Rh3BSn (space group P4/mbm) was studied in SevenNet-0 (machine-learned potential), where its modulus of rigidity (Hill average) equals 35.03 GPa, its modulus of elasticity (Hill average) equals 98.40 GPa, its elastic constant C11 equals 214.8 GPa, its elastic constant C12 equals 164.8 GPa, its elastic constant C13 equals 136.8 GPa and its elastic constant C33 equals 243.6 GPa.

Within PET-OMAD-S (machine-learned potential), a neutral Ir-on-Ge antisite (4-fold site) in La2Ir4RhGe3 (space group P-4m2) (30-atom cell, from the pure elements) is found to have a formation energy of 1.73 eV.

NiCuLaGe2 (space group P4/nmm) was studied in MACE-MPA-0 (machine-learned potential) (remark: without LO-TO splitting), where its highest-frequency Γ mode without LO–TO splitting equals 212 1/cm.

Within DFT (PBEsol), the neutral point defect Te_Ga (next to 3 Se and 1 Te) in Ga2Se2Te (space group Cc) (supercell size: 40 atoms) is found to have a total spin moment m_s of the cell of 1 μB and a maximum atom-resolved spin moment of 0.226 μB.

Within DFT (r2SCAN), a neutral Zn vacancy (5-fold site) in La2AgZn3Ga4 (space group P-4m2) (30-atom cell, from the pure elements) (remark: doubtful) is found to have a formation energy of 1.36 eV.

Within rev-vdW-DF2, Zr4O4Te3S (space group Cm) is found to have a volume of 18.9 Å³ per atom.

In4Au8Zr5Hf3 (space group Amm2) was studied in SOGGA11, where its electronic density of states near the Fermi level (within about 0.4 eV) equals 0.557 states/eV per atom and its energy relative to the composition-weighted average of Hf2Au2In and Zr2Au2In in their P42/mnm forms equals 0.508 meV/atom.

Within hybrid DFT (HSE06), the (11-20) surface plane of BiIn2Ni2 (space group P3m1) (t_film = 8.8 Å) is found to have an electronic density of states near the Fermi level (within about 0.2 eV) of 0.357 states/eV per atom.

Within hybrid DFT (HSE06), the point defect Ge_C in SiC2N4 (space group Pn-3m) (on 1 of 16 sublattice sites) is found to have a calculated max. energy gap near E_F of 4.060 eV and a calculated ε(lowest unoccupied) − ε(highest occupied) of 4.060 eV.

Within GAM, Al3InP3Sb (space group Pm) is found to have an electron effective mass of 0.22 m_0.

Within hybrid DFT (HSE06), the (0001) surface plane of Ag3AuPt2 (space group P-3m1) (t_film = 14.1 Å) (remark: doubtful: it includes the strain energy of another functional's geometry) is found to have an E_surf of 0.91 J/m².

CoRh2Cr (space group I4/mmm) was studied in PET-OMat-S (machine-learned potential), where its elastic constant C44 equals 155.4 GPa, its Poisson's ratio (Hill) equals 0.118, its polycrystalline longitudinal sound velocity equals 5.301 km/s, its transverse elastic wave velocity in the polycrystal equals 3.489 km/s and its Θ_D (elastic) equals 485.4 K.